First-principles data

[r²SCAN] Sr₃In₃Al₂(010) surface in Cmcm: r2SCAN molecular adsorption energy of NH₃ = -0.76 eV
[r²SCAN] Zr₂AlSi₂(112) surface in Immm: surface energy σ = 1.52 J/m²
[r²SCAN] Mn₅Ge₂Si in Cmcm: G-modulus = 72 GPa, Young's modulus of elasticity = 182 GPa
[r2SCANh] Zn7Sn(O2)8 in R-3: volume = 10.2 Å3/atom
[r2SCAN+rVV10] LaIn5 in Cmmm: theoretical energy gap = 0.00 eV
[r2SCAN, with HSE06's ε∞] Y₂Mn₂O₇ in Fd-3m: highest phonon frequency at Γ with the non-analytical term correction = 713 cm-1
[r²SCAN] Sc₄AgZn₃(10-14) surface in R-3m: surface energy σ = 1.60 J/m²
[band alignment (HSE06, as a correction to r2SCAN+rVV10)] Ag₃AsS₄ (silver tetrathioarsenate) in Pmn2₁, (010) surface plane: lowest carrier injection barrier from InP calculated with the HSE06 hybrid functional = -0.41 eV, HSE06 hole injection barrier from InP at the lowest-energy surface = 0.69 eV, conduction-band discontinuity with respect to InP (HSE06 hybrid functional, lowest-energy surface) = -0.41 eV
[r²SCAN] Mo₃B₂ in P4/mbm, dilute-limit Zr incorporation: ΔH_sol(Zr) = -0.63 eV, heat of solution of zirconium at its solubility limit = 0.46 eV, Zr impurity relaxation volume Ω_rel = 4.7 Å3
[r2SCAN+rVV10] MgBe₂Se₃ in Cmc2₁: volume = 19.7 Å3/atom
[HSE] PrCd₃P₃ in P6₃/mmc (remark: 4f levels left out): theoretical energy gap = 0.96 eV
[r²SCAN] ZB indium monophosphide(100) surface: surface energy σ = 0.96 J/m² [experiment: InP (F-43m): surface energy 0.86 J/m² ((110) face, fracture surface energy)]